With DFT-PBEsol, we obtain for AlOZr2 (P63/mmc, no. 194) a ΔH_f of -1.50 eV atom⁻¹.

Calculations on Ti2ZrMoS8 (P2/m) with rVV10 yield a ΔH_f of -1.28 eV atom⁻¹.